r2SCAN with semicore states predicts that an O atom (bonded to 2 In and 1 Ga at 1.86 to 2.17 Å) in amorphous In-Ga-Zn oxide (In:Ga:Zn = 2:1:2) (defect-free, quenched sample 5) (remark: such values missed their lab check; a learned potential made the glass) has a C_Q(¹⁷O) of 5.28 MHz.
ωB97M-V//ωB97X-D3(BJ) predicts that the gas-phase ligand exchange Ir(acac)(cod) + AlCl3 → Ir(cod)Cl + Al(acac)Cl2 (acac: acetylacetonate, cod: 1,5-cyclooctadiene) (remark: not checked against measurements; a lower saddle may exist) has an enthalpy of the singlet transition state for step 1 of 2 relative to the separated reactants at 298 K of -24.2 kJ/mol.
r²SCAN predicts that Re diffusion along the coincidence interface of Mo(110) with Ti-terminated TiN(111) (matched at 14:13 surface cells, rotated by 0.8°, TiN strained by 0.2% and -2.7%) (remark: this method missed its lab check; an idealized interface) has an E_segr vs the solute in its ground-state site in bulk Mo (<0 = bound) of -0.32 eV.
detailed balance with unit sticking on r2SCAN+rVV10//rev-vdW-DF2 predicts that Al(N(CH3)2)(C2H5)2 adsorbed on the aluminum-terminated (110) face of D0₂₃-type ZrAl3 (remark: the same calculation in rev-vdW-DF2 missed its lab check on binding energies; some starts fell apart, so it may be short-lived) has a log10(k_d/s⁻¹) for desorption at 200 °C of -4.7, a log10(k_d/s⁻¹) for desorption at 300 °C of -0.5 and a log10(k_d/s⁻¹) for desorption at 400 °C of 2.5.
ωB97X-D3(BJ) gives the reactant complex of the gas-phase protolysis WO(CH3O)3Cl + CH3OH → WO(CH3O)4 + HCl (singlet) a r(W–Cl) of the scissile bond of 2.42 Å, a tungsten-chlorine bond order from Mayer analysis for the bond that the reaction breaks of 0.86, a r(H–O) of the scissile bond of 0.97 Å, a hydrogen-oxygen bond order from Mayer analysis for the bond that the reaction breaks of 0.93, a tungsten–oxygen distance for the bond that the reaction forms of 2.41 Å and a Mayer bond order of the W–O bond formed in the reaction of 0.24.
rev-vdW-DF2 gives an ordered monolayer of the carboxylic acid C7H6O2 (R-COOH → RCOO* + H*, R = phenyl, H* on a surface anion) on bare rutile SnO2(110) (3.11 molecules per nm², 2 per cell) (remark: not checked against measurements; sensitive to the slab's thickness) a grafting energy per molecule from the vapour onto the ungrafted surface (favourable when negative) of -2.54 eV and an energy change per unit area on reaction of the gas with the uncoated surface (negative if energy is released) of -7.9 eV/nm².
HSE gives the Mg_{Zr}–Ti_{Zr} complex in monoclinic ZrO2 (space group P2_1/c) (in its lowest form at each charge) (remark: not checked against measurements) a change in defect formation energy at -1.5% volumetric strain under hydrostatic deformation, charge state 0 of -98 meV, a change in defect formation energy at +1.5% volumetric strain under hydrostatic deformation, charge state 0 of 105 meV, a strain-induced shift in formation energy under -2% in-plane biaxial strain on (001), charge state q = 0 of -286 meV, a strain-induced shift in formation energy under +2% in-plane biaxial strain on (001), charge state q = 0 of 167 meV, a formation energy relative to the unstrained crystal at -1% strain under [100] uniaxial stress, defect charge 0 of 6 meV and a formation energy relative to the unstrained crystal at +1% strain under [100] uniaxial stress, defect charge 0 of -3 meV.
r²SCAN predicts that N on O's site in amorphous Ga-Zn oxide (Ga:Zn = 1:2) (at an O site originally bonded to Ga at 1.77 Å, Zn at 1.90 Å, Zn at 1.96 Å, Fermi level at the conduction band minimum, against ½N2 and ½O2) (remark: a learned potential made the glass; not checked against measurements, and a related check on crystals missed; a single hole may be bound too weakly; one site in one model) has a charged-state formation energy (q = 0) of 4.48 eV.
HSE06 on r2SCAN geometries predicts that an O atom (bonded to 3 In and 1 Ga; 3.68 Å from the defect) at interstitial H (charge +1; as a hydroxyl; nearest metals In at 2.5 Å, In at 2.7 Å, In at 2.9 Å, In at 3.0 Å and In at 3.1 Å) in amorphous oxide of In and Ga in the atomic ratio 3:1 (remark: such values missed their lab check; a learned potential made the glass) has a C_Q(¹⁷O) of -2.12 MHz.
r2SCAN+rVV10 gives wurtzite-type GaN with indium substituted on 16.7% of the cation sites ((0001) film at 0% biaxial strain, one quasi-random Ga40In8N48 cell, uniform polarization reversal through the layered hexagonal structure) a mean displacement of the anion sublattice relative to the cation sublattice of 1.291 Å and an effective charge of an anion over its travel of -2.97 e.
r2SCAN+rVV10 predicts that one He atom in silicon-rich amorphous SiN:H containing 13 at.% hydrogen (modeled as Si52N56H16) (remark: not checked against measurements; the glass is a bond-switching model) has a median activation energy of permeability for 5 model cells (peak of the lowest-barrier path across the glass, gas-phase reference) of 1.28 eV, an activation energy for permeation with ZPE correction (peak of the most favourable route through the glass, measured from the free gas, median across 5 cells) of 1.36 eV, an activation energy for diffusion, from the most stable site to the top of the easiest path through the glass (median of 5 cells) of 1.24 eV and a ZPE-corrected diffusion barrier (highest point on the lowest-barrier path through the glass, relative to the most stable site, median of 5 cells) of 1.28 eV.
HSE predicts that the point defect Au_{In} in In1 P1 (charge +1, spin 3/2, about Td symmetry, nucleus: In with 4 P at 2.56 Å, 7.24 Å from the atom with the most spin, mean of 12 alike) (remark: the ground state is unsure; the isotropic part lacks core polarization) has an A(¹¹⁵In) principal value (smallest in magnitude) of -0.82 MHz, an intermediate-magnitude principal value of the ¹¹⁵In hyperfine tensor of -2.32 MHz and a largest-magnitude principal value of the ¹¹⁵In hyperfine tensor of -2.32 MHz.
LAK on r2SCAN geometries predicts that an H atom (neighbours Ga at 1.66 Å (which has 4 O), Ga at 2.15 Å (4 O); nearest O at 2.47 and 2.52 Å) at an O vacancy holding one H (charge 0; as H on metal; the missing O was bonded to 3 Ga; nearest metals Ga at 2.0 Å, Ga at 2.1 Å, Ga at 2.1 Å, Ga at 3.0 Å and Ga at 3.2 Å) in amorphous Ga2O3 (remark: not checked against measurements; a learned potential made the glass; this form is never the stable one in HSE06) has a Fermi contact term of the ¹H hyperfine interaction of 2.6 MHz, a principal value of A(¹H) with the smallest magnitude of 1.2 MHz, a ¹H HFCC (intermediate-magnitude principal component) of 1.5 MHz and an A_max(¹H) (hyperfine principal value of largest magnitude) of 5.2 MHz.
HSE gives the point defect Pt_{Ge} in Ge (at the measured lattice, charge +1, spin 1/2, about C3v symmetry, nucleus: Ge with 4 Ge at 2.45 to 2.46 Å, 6.21 Å from the atom with the most spin, mean of 3 alike) (remark: sensitive to the k-mesh; the isotropic part lacks core polarization) a principal HFCC A(⁷³Ge), smallest in magnitude of -8.78 MHz, an intermediate-magnitude principal value of the ⁷³Ge hyperfine tensor of -8.98 MHz and a largest-magnitude principal value of the ⁷³Ge hyperfine tensor of -11.6 MHz.
r2SCAN+rVV10//rev-vdW-DF2 predicts that HCN on Ir(100) (remark: the same calculation in rev-vdW-DF2 missed its lab check on binding energies) has a Gibbs free energy change on adsorption (harmonic) at 200 °C and 10 Pa of -1.25 eV, a Gibbs free energy change on adsorption (harmonic) at 300 °C and 10 Pa of -0.98 eV and a Gibbs free energy change on adsorption (harmonic) at 400 °C and 10 Pa of -0.72 eV.
r²SCAN predicts that an O atom (bonded to 2 In and 1 Ga; 3.35 Å from the defect) at an O vacancy (charge +2; the missing O was bonded to 1 In, 2 Ga and 1 Zn; nearest metals In at 2.3 Å, Zn at 2.4 Å, Ga at 2.6 Å, Ga at 2.7 Å and Ga at 3.1 Å) in a-InGaZnO (In:Ga:Zn = 3:2:1) (remark: not checked against measurements; a learned potential made the glass; without the cell's charged background, about 0.2 eV higher per unit of positive charge; with the core hole its sign may differ) has an initial-state O 1s core-level binding energy shift relative to the O average in the defect-free film of -0.18 eV and an initial-state ΔBE(O 1s) vs. the same atom without the defect of -0.14 eV.
HSE06 on r2SCAN geometries gives a Zn atom (bonded to 4 O and 1 H; to 5 O without the defect; 1.79 Å from the defect) at an O vacancy holding one H (charge +1; as H on metal; the missing O was bonded to 2 In and 2 Zn; nearest metals Zn at 1.7 Å, Zn at 1.8 Å, In at 2.5 Å, In at 2.7 Å and Zn at 3.6 Å) in amorphous In-Ga-Zn oxide (In:Ga:Zn = 3:1:1) (remark: such values missed their lab check; a learned potential made the glass) an electric quadrupole interaction constant C_Q(⁶⁷Zn) of 18.1 MHz.
RPBE//r2SCAN+rVV10 predicts that the ligand transfer F* + Si(CH3)4 → CH3* + SiF(CH3)3, which hands CH3 to a top Pb atom (originally bonded to 7 F) on PbF2(111) in the β phase (1.35 nm² cell) (remark: not checked against measurements) has a ΔE_ads before reaction (negative if bound) of 0.48 eV and an energy change of reaction at infinite separation of reactants and products, using the lowest-energy form of the surface found of 2.48 eV.
ωB97X-D3(BJ) predicts that the post-reaction complex of the ligand exchange RuHF4 + BH3 → RuH2F3 + BH2F in the gas phase (quartet) has a ΔS(298 K, 1 bar) relative to separated reactants of -145.4 J/(mol K), a length of the additional F-B bond between the two reactants of 1.54 Å, a MBO of the extra F–B bond between the two reactants of 0.64, a Hirshfeld group charge Q of the atoms originating from the first reactant of 0.06 e and an excess of spin-up over spin-down electrons on the first reactant's atoms of 2.74.
GGA-PBEsol gives N on B's site in h-BN (space group P63/mmc) (at the measured lattice, charge +2, D3h symmetry, atom: the defect's N, with 3 N as neighbours) a highest single-atom vibrational wavenumber with all other atoms frozen of 1106 cm⁻¹.
PBE0-D3(BJ)/SMD//B3LYP-D4 predicts that the aqueous cleavage of the Zn-O bond of Zn(OH)(H2O)2-OZn(OH)(H2O)2 (a cluster model of an oxide of In, Ga, Zn or Sn, such as IGZO or ITO) by Cl⁻ (3 further explicit waters, etchant at 1 mol/L, a path on which the metal first binds the new group) (remark: this method missed its lab check; includes the metal's uptake of water; the metal may hold too few waters; forms with a further bridge, which can be much lower, were left out) has a relative Gibbs energy of the pre-reactive complex (25 °C, separated reactants as zero) of -19.5 kJ/mol and a G_rel of the intermediate after coordination of a new non-water ligand to the metal and before bond cleavage (25 °C, reference: separated reactants) of -43.3 kJ/mol.
rev-vdW-DF2 gives the reaction Al(C2H5)2(Cp)* → Al(C2H5)(Cp)* + C2H5* on Al-terminated NiAl(100) a d_TS(Al-C), breaking bond of 3.60 Å, an absolute value of the transition-state imaginary frequency, frozen slab of 123 cm⁻¹ and a ZPE difference between transition state and initial state of -0.05 eV.
LDA on PBEsol geometries gives randomly distributed Si_Al substitutional defects in Al2 Cu1 (space group I4/mcm) (2.9 per 100 lattice sites, or 4% of the Al sites) a g(E_F), electronic density of states per atom at the Fermi level of 0.32 states/(eV atom).
r2SCAN+rVV10 gives a loss peak (mostly the O-H stretch of weakly hydrogen-bonded OH bonded to Si; the lower in wavenumber of 2 such) in the infrared difference spectrum (after less before, reacting groups only, field normal to the surface, 20 cm-1 line width) of the step O-H* + SiMe3(OMe) → O-SiMe2(OMe)* + CH4 on OH-terminated α-cristobalite SiO2(101) with 4.9 single Si-OH groups per nm² (1.6 nm² cell) (remark: not checked against measurements; the product may have lower forms) an IR band strength lost per cell, taken as that of one line with the same peak amplitude of 36 km/mol.